harmonic transition-state theory on RPBE//rev-vdW-DF2 run on HCl(ads) → Cl(ads) + H(ads) on Mo(110) at 5.3 nm⁻² C precoverage, 1.12 nm² of surface per periodic cell (remark: an adsorbed state may be short-lived; the layer has a lower arrangement that the search missed; the saddle is mainly another motion than the bond's breaking) finished: decadic logarithm of the forward rate coefficient in s⁻¹ at 200 °C = 12.8, decadic logarithm of the forward rate coefficient in s⁻¹ at 300 °C = 12.8, decadic logarithm of the forward rate coefficient in s⁻¹ at 400 °C = 12.8
harmonic transition-state theory on optB88-vdW//rev-vdW-DF2 run on the reaction cyclo[CH(O)CHCHCHCHCH]* → C6H6* + O* on Ru(10-15) (remark: the same calculation in rev-vdW-DF2 missed its lab check on barriers) finished: decadic logarithm of the forward rate coefficient in s⁻¹ at 200 °C = 8.7, decadic logarithm of the forward rate coefficient in s⁻¹ at 300 °C = 9.5, decadic logarithm of the forward rate coefficient in s⁻¹ at 400 °C = 10.1, log₁₀(k_−1/s⁻¹), reverse step, per site with θ = 1 for each reacting adsorbate, T = 300 °C = -3.9
harmonic transition-state theory on r2SCAN+rVV10//rev-vdW-DF2 run on the reaction RhCl2* → RhCl* + Cl* on Rh(211) precovered with 5.6 CO per nm², 1.07 nm² cell (remark: the same calculation in rev-vdW-DF2 missed its lab check on clean surfaces' barriers; the slab's lower magnetic state isn't used) finished: decadic logarithm of the forward rate coefficient in s⁻¹ at 200 °C = 8.8, decadic logarithm of the forward rate coefficient in s⁻¹ at 300 °C = 9.5, decadic logarithm of the forward rate coefficient in s⁻¹ at 400 °C = 9.9, log₁₀(k_−1/s⁻¹), reverse step, per site with θ = 1 for each reacting adsorbate, T = 300 °C = 9.2
harmonic transition-state theory on RPBE//rev-vdW-DF2 run on reaction Ti(CH3CH(CH3)O)* + H* → Ti* + CH3CH(CH3)OH* on Al-terminated Al3Ti(110) (remark: only an estimate, as no saddle converged) finished: log10 of the forward rate constant in s⁻¹ at 200 °C, per site at unit coverages = -11.0, log10 of the forward rate constant in s⁻¹ at 300 °C, per site at unit coverages = -6.8, log10 of the forward rate constant in s⁻¹ at 400 °C, per site at unit coverages = -3.8, log₁₀(k_−1/s⁻¹), reverse step, per site with θ = 1 for each reacting adsorbate, T = 300 °C = 7.7
harmonic transition-state theory on RPBE//rev-vdW-DF2 run on the reaction H2* + F* → HF* + H* on Ir(111) (remark: a stray imaginary mode, so a lower structure may lie near; no saddle was found on the path) finished: log10 of the forward rate constant in s⁻¹ at 200 °C, per site at unit coverages = 12.8, log10 of the forward rate constant in s⁻¹ at 300 °C, per site at unit coverages = 12.9, log10 of the forward rate constant in s⁻¹ at 400 °C, per site at unit coverages = 13.0, log₁₀(k_−1/s⁻¹), reverse step, per site with θ = 1 for each reacting adsorbate, T = 300 °C = 7.1
harmonic transition-state theory on RPBE//rev-vdW-DF2 run on TaN(101̄1) surface reaction CH₃C(CH₃)CH₃* → CH₃C(CH₂)CH₃* + H* (ε phase, N-terminated slab) finished: decadic logarithm of the forward rate coefficient in s⁻¹ at 200 °C = 13.0, decadic logarithm of the forward rate coefficient in s⁻¹ at 300 °C = 13.1, decadic logarithm of the forward rate coefficient in s⁻¹ at 400 °C = 13.1, log₁₀(k_−1/s⁻¹), reverse step, per site with θ = 1 for each reacting adsorbate, T = 300 °C = 5.1
harmonic transition-state theory on r2SCAN+rVV10//rev-vdW-DF2 run on reaction Hf(cyclo[CCHCHCHCH])* → Hf* + cyclo[CCHCHCHCH]* on Si-terminated HfSi(210) (axes b < c < a) (remark: the same calculation in rev-vdW-DF2 missed its lab check on barriers) finished: decadic logarithm of the forward rate coefficient in s⁻¹ at 200 °C = -18.3, decadic logarithm of the forward rate coefficient in s⁻¹ at 300 °C = -12.7, decadic logarithm of the forward rate coefficient in s⁻¹ at 400 °C = -8.8, log₁₀(k_−1/s⁻¹), reverse step, per site with θ = 1 for each reacting adsorbate, T = 300 °C = 0.5
harmonic transition-state theory on rev-vdW-DF2 run on dissociation of adsorbed CH₃N(CH₃)CH₂CHN(CH₃)CH₃ into CH₃N(CH₃)CH₂CHN(CH₂)CH₃* and H* on Si-terminated NiSi₂(111) (remark: this method missed its lab check on barriers) finished: decadic logarithm of the forward rate coefficient in s⁻¹ at 200 °C = 3.1, decadic logarithm of the forward rate coefficient in s⁻¹ at 300 °C = 4.8, decadic logarithm of the forward rate coefficient in s⁻¹ at 400 °C = 6.0, log₁₀(k_−1/s⁻¹), reverse step, per site with θ = 1 for each reacting adsorbate, T = 300 °C = 5.3
harmonic transition-state theory on rev-vdW-DF2 run on elementary step Ti(HBr)(NH)Br₂* → Ti(NH)Br₂* + HBr* on TiN(100) with mixed N/Ti termination (remark: this method missed its lab check on barriers; freeing the products takes more than this barrier; a reactant or product has no intact minimum) finished: decadic logarithm of the forward rate coefficient in s⁻¹ at 200 °C = 11.6, decadic logarithm of the forward rate coefficient in s⁻¹ at 300 °C = 11.8, decadic logarithm of the forward rate coefficient in s⁻¹ at 400 °C = 12.0
harmonic transition-state theory on optB88-vdW//rev-vdW-DF2 run on loss of one F atom from adsorbed SiCl₃F to the surface, forming SiCl₃* and F*, on Si-terminated WSi₂(112) in the tetragonal phase (remark: the same calculation in rev-vdW-DF2 missed its lab check on barriers; a lower path, on which other bonds change too, may exist; only an estimate, as no saddle converged) finished: decadic logarithm of the forward rate coefficient in s⁻¹ at 200 °C = 4.7, decadic logarithm of the forward rate coefficient in s⁻¹ at 300 °C = 6.0, decadic logarithm of the forward rate coefficient in s⁻¹ at 400 °C = 7.0, log₁₀(k_−1/s⁻¹), reverse step, per site with θ = 1 for each reacting adsorbate, T = 300 °C = -5.0, log10 γ at 300 °C, γ = reaction probability per gas-surface collision = -6.1
harmonic transition-state theory on rev-vdW-DF2 run on loss of one H atom from adsorbed CH₃C to the surface, forming CH₂C* and H*, on Si-terminated MoSi₂(112) in the tetragonal phase (remark: this method missed its lab check on barriers) finished: decadic logarithm of the forward rate coefficient in s⁻¹ at 200 °C = 0.8, decadic logarithm of the forward rate coefficient in s⁻¹ at 300 °C = 2.9, decadic logarithm of the forward rate coefficient in s⁻¹ at 400 °C = 4.4
harmonic transition-state theory on RPBE//rev-vdW-DF2 run on TaCl₅ + SiI₃ → TaCl₄ + SiClI₃ reaction with all species adsorbed on Si-terminated TaSi₂(101̄2) (remark: further bonds break past the saddle) finished: log10 of the forward rate constant in s⁻¹ at 200 °C, per site at unit coverages = -0.6, log10 of the forward rate constant in s⁻¹ at 300 °C, per site at unit coverages = 1.7, log10 of the forward rate constant in s⁻¹ at 400 °C, per site at unit coverages = 3.3, log₁₀(k_−1/s⁻¹), reverse step, per site with θ = 1 for each reacting adsorbate, T = 300 °C = 6.6